DFT results

the reaction cod* → cyclo[CCH2CH2CHCHCH2CH2CH]* + H* on Ru(0001), cod: 1,5-cyclooctadiene by rev-vdW-DF2 → TS C···H distance (bond cleavage) 1.54 Å, imaginary frequency of the transition state (magnitude, rigid slab) 784 cm⁻¹, total net Bader charge of the adsorbed species in the TS geometry -0.64 e, ΔE_ZPE‡ for the forward reaction -0.12 eV
reaction Mo(PhEt)2* → Mo(cyclo[C(CHCH3)CHCHCHCHCH])(PhEt)* + H* on Mo(110) precovered with 9.1 H per nm², 1.75 nm² cell, PhEt: ethylbenzene by rev-vdW-DF2 → TS C···H distance (bond cleavage) 1.48 Å, imaginary frequency of the transition state (magnitude, rigid slab) 883 cm⁻¹, total net Bader charge of the adsorbed species in the TS geometry -0.78 e, ΔE_ZPE‡ for the forward reaction -0.15 eV
the reaction CH3CH(CH3)NC(CH3)N* → CH3C(CH3)NC(CH3)N* + H* on Co/Si-terminated CoSi(100) by rev-vdW-DF2 → TS C···H distance (bond cleavage) 1.67 Å, imaginary frequency of the transition state (magnitude, rigid slab) 302 cm⁻¹, total net Bader charge of the adsorbed species in the TS geometry -0.96 e, ΔE_ZPE‡ for the forward reaction -0.19 eV
CH₃CH* → CH₃C* + H* on Ni(111) by rev-vdW-DF2 → TS C···H distance (bond cleavage) 1.58 Å, imaginary frequency of the transition state (magnitude, rigid slab) 700 cm⁻¹, total net Bader charge of the adsorbed species in the TS geometry -0.30 e, ΔE_ZPE‡ for the forward reaction -0.10 eV
reaction chd* → cyclo[CH2CHCHCHCHCH]* + H* on Ir(111) precovered with 11.6 F per nm², 1.03 nm² cell, chd: 1,3-cyclohexadiene by rev-vdW-DF2 → TS C···H distance (bond cleavage) 1.62 Å, imaginary frequency of the transition state (magnitude, rigid slab) 456 cm⁻¹, total net Bader charge of the adsorbed species in the TS geometry 0.71 e, ΔE_ZPE‡ for the forward reaction -0.08 eV
cyclo[CCHCHCHCH]* → cyclo[CCCHCHCH]* + H* on Rh(211) by rev-vdW-DF2 → TS C···H distance (bond cleavage) 1.57 Å, imaginary frequency of the transition state (magnitude, rigid slab) 782 cm⁻¹, total net Bader charge of the adsorbed species in the TS geometry -0.47 e, ΔE_ZPE‡ for the forward reaction -0.16 eV
CH₃CHNCH₃* → CH₃CNCH₃* + H* on Ni/Si-terminated NiSi(111) by rev-vdW-DF2 → TS C···H distance (bond cleavage) 1.49 Å, imaginary frequency of the transition state (magnitude, rigid slab) 721 cm⁻¹, total net Bader charge of the adsorbed species in the TS geometry -1.37 e, ΔE_ZPE‡ for the forward reaction -0.16 eV
CHCHCHCHCHO + O → CHCHCHCCHO + OH reaction with all species adsorbed on Cu(111) by rev-vdW-DF2 → TS C···H distance (bond cleavage) 1.32 Å, TS H···O distance (bond formation) 1.37 Å, imaginary frequency of the transition state (magnitude, rigid slab) 1220 cm⁻¹, total net Bader charge of the adsorbed species in the TS geometry -1.58 e, ΔE_ZPE‡ for the forward reaction -0.15 eV
the reaction N(CH3)2* → CH3NCH2* + H* on Si-terminated MnP-type RhSi(011) (axes b < a < c) by rev-vdW-DF2 → TS C···H distance (bond cleavage) 1.67 Å, imaginary frequency of the transition state (magnitude, rigid slab) 655 cm⁻¹, total net Bader charge of the adsorbed species in the TS geometry -0.74 e, ΔE_ZPE‡ for the forward reaction -0.13 eV
CH₂CHCH₂* -> CH₂CHCH* + H* on IrSi(011) with Si termination, in the b < a < c setting by rev-vdW-DF2 → TS C···H distance (bond cleavage) 1.71 Å, imaginary frequency of the transition state (magnitude, rigid slab) 762 cm⁻¹, total net Bader charge of the adsorbed species in the TS geometry -1.36 e, ΔE_ZPE‡ for the forward reaction -0.14 eV
CH₃C(CH₂)CH₃* → CH₃C(CH)CH₃* + H* on Al/Co-terminated CoAl(110) by rev-vdW-DF2 → TS C···H distance (bond cleavage) 1.71 Å, imaginary frequency of the transition state (magnitude, rigid slab) 695 cm⁻¹, total net Bader charge of the adsorbed species in the TS geometry -0.76 e, ΔE_ZPE‡ for the forward reaction -0.13 eV
reaction Ti(CH3)2Cp2* → Ti(cyclo[CCHCHCHCH])(CH3)2(Cp)* + H* on Al-terminated Al3Ti(110) by rev-vdW-DF2 (remark: it probably has a faster way to split) → TS C···H distance (bond cleavage) 1.35 Å, imaginary frequency of the transition state (magnitude, rigid slab) 827 cm⁻¹, total net Bader charge of the adsorbed species in the TS geometry -1.16 e, ΔE_ZPE‡ for the forward reaction -0.21 eV